Simulation summary

## GaRh₂Fe₄Si in P4̄m2
DFT (r2SCAN) results
Fe 3d contribution to N(E_F) in states per eV per Fe atom: 0.67
Rh 4d contribution to N(E_F) in states per eV per Rh atom: 0.58
Ga 4s contribution to N(E_F) in states per eV per Ga atom: 0.022
Ga 4p contribution to N(E_F) in states per eV per Ga atom: 0.24
Si 3p contribution to N(E_F) in states per eV per Si atom: 0.25

## YPt3P in P4mm
DFT (r2SCAN) results
Y 4d contribution to N(E_F) in states per eV per Y atom: 0.33
Pt 5d contribution to N(E_F) in states per eV per Pt atom: 0.28
P 3p contribution to N(E_F) in states per eV per P atom: 0.37

## antiperovskite IrMn₃N in Pm3̄m
DFT (r2SCAN) results
Mn 3d contribution to N(E_F) in states per eV per Mn atom: 0.30
Ir 5d contribution to N(E_F) in states per eV per Ir atom: 0.34
N 2p contribution to N(E_F) in states per eV per N atom: 0.073

## Cu₂PtMg₆ in Immm
DFT (r2SCAN) results
Pt 5d contribution to N(E_F) in states per eV per Pt atom: 0.19
Cu 3d contribution to N(E_F) in states per eV per Cu atom: 0.061

## Mg3Pd2Ag2 in C2/m
DFT (r2SCAN) results
Pd 4d contribution to N(E_F) in states per eV per Pd atom: 0.11
Ag 4d contribution to N(E_F) in states per eV per Ag atom: 0.028

## Ga₄Ni₃Y in P4/mmm
DFT (r2SCAN) results
Y 4d contribution to N(E_F) in states per eV per Y atom: 0.71
Ni 3d contribution to N(E_F) in states per eV per Ni atom: 0.59
Ga 4s contribution to N(E_F) in states per eV per Ga atom: 0.050
Ga 4p contribution to N(E_F) in states per eV per Ga atom: 0.34

## NiLaCN in P4/nmm
DFT (r2SCAN) results
La 5d contribution to N(E_F) in states per eV per La atom: 0.33
La 4f contribution to N(E_F) in states per eV per La atom: 0.093
Ni 3d contribution to N(E_F) in states per eV per Ni atom: 0.46
C 2p contribution to N(E_F) in states per eV per C atom: 0.25
N 2p contribution to N(E_F) in states per eV per N atom: 0.11

## Al₂ZnCu₅ in P4/mmm
DFT (r2SCAN) results
Cu 3d contribution to N(E_F) in states per eV per Cu atom: 0.076
Zn 3d contribution to N(E_F) in states per eV per Zn atom: 0.010
Al 3p contribution to N(E_F) in states per eV per Al atom: 0.36

## GeAsTe₃ in P2₁/m
r2SCAN+rVV10 results
Ge 4s contribution to N(E_F) in states per eV per Ge atom: 0.23
Ge 4p contribution to N(E_F) in states per eV per Ge atom: 0.072
As 4s contribution to N(E_F) in states per eV per As atom: 0.069
As 4p contribution to N(E_F) in states per eV per As atom: 0.10
Te 5s contribution to N(E_F) in states per eV per Te atom: 0.007
Te 5p contribution to N(E_F) in states per eV per Te atom: 0.40

## PtFe₄Zr in F4̄3m
DFT (r2SCAN) results
Zr 4d contribution to N(E_F) in states per eV per Zr atom: 1.02
Fe 3d contribution to N(E_F) in states per eV per Fe atom: 0.83
Pt 5d contribution to N(E_F) in states per eV per Pt atom: 0.53

## PdLa₄Ge in Pmmn
DFT (r2SCAN) results
La 5d contribution to N(E_F) in states per eV per La atom: 1.00
La 4f contribution to N(E_F) in states per eV per La atom: 0.13
Pd 4d contribution to N(E_F) in states per eV per Pd atom: 0.15
Ge 4s contribution to N(E_F) in states per eV per Ge atom: 0.035
Ge 4p contribution to N(E_F) in states per eV per Ge atom: 0.23

## Al₄GaRhSc in P4/mmm
DFT (r2SCAN) results
Sc 3d contribution to N(E_F) in states per eV per Sc atom: 0.58
Rh 4d contribution to N(E_F) in states per eV per Rh atom: 0.25
Ga 4s contribution to N(E_F) in states per eV per Ga atom: 0.008
Ga 4p contribution to N(E_F) in states per eV per Ga atom: 0.16
Al 3p contribution to N(E_F) in states per eV per Al atom: 0.19